Q: What does RPBE//rev-vdW-DF2 give for Ir(C2H4)2(C5H7O2) on CO-precovered Ir(111) (5.6 CO per nm²) (1.61 nm² cell, acac: acetylacetonate) (remark: the same calculation in rev-vdW-DF2 missed its lab check on clean surfaces)?
A: The chemisorption or physisorption energy (negative if bound) is 2.30 eV.

Task: estimate the r2SCAN+rVV10 result for SiH2I2 adsorbed on bare rutile TiO2(110) (coverage 0.87 per nm², intact) (remark: not checked against measurements; depends on the slab's thickness; at best metastable, as a reacted form is lower in r2SCAN+rVV10).
Answer: E_slab+ads − E_slab − E_ads,free -0.90 eV